Calculated properties

* Pb3SnSeTe2S (Fmm2, No. 42): HSE06 volume 31.1 Å^3/atom
* Pd5PbAs (P4/mmm), on the lattice of Pd5PbP: PBEsol calculated E_gap 0.00 eV
* CdPb5O6, sheet: HSE06 calculated E_gap 3.16 eV
* CsRbK2Cl4 (P2/m, No. 10): r2SCAN E_onset (α = 10 μm⁻¹) 6.479 eV, optical reflectivity at a wavelength of 589 nm 5.228 %, refractive index n (λ = 589 nm) 1.593, imaginary part of the refractive index at 589 nm 0.000, refractive index n (λ = 193 nm) 1.962, imaginary part of the refractive index at 193 nm 0.132